Computed values

We ran PBEsol on r²SCAN+rVV10 geometries on RP-phase Ba4Hf3O10 ((001) film coherently strained by +2% in plane, I4/mmm, undistorted RP cell frame with a ≤ b) (remark: not checked against measurements; functionals give different space groups) and found that its mean Born effective charge of O along a is -2.76 e, its mean Born effective charge of O along b is -2.76 e and its mean Born effective charge of O along c is -2.86 e. When perovskite BaTiO3 with 1 Bi and 1 Li both substituting for Ba per 8 formula units (zero-stress geometry in P4mm, lowest-energy atomic arrangement found, axes chosen so that a_pc ≤ b_pc ≤ c_pc) is calculated with PBEsol on r²SCAN+rVV10 geometries (remark: not checked against measurements), the mean Born effective charge of O along a is -3.11 e, the mean Born effective charge of O along b is -3.11 e and the mean Born effective charge of O along c is -2.60 e.